Calculated properties

adsorbate-free Al(111), F atom (in F5W; bonded to W; F-W 1.88 Å) of the adsorbed product of the step WF6 → WF5* + F*, at a coverage of 0.91/nm² by r2SCAN on r2SCAN+rVV10 geometries (remark: the product may have lower forms) => Bader charge of F (ground state) -0.63 e, Bader charge of F (with the core hole, counting its charge) 0.00 e, adsorbate's gain of Bader electrons with the core hole (which overstates the charge transfer) 0.82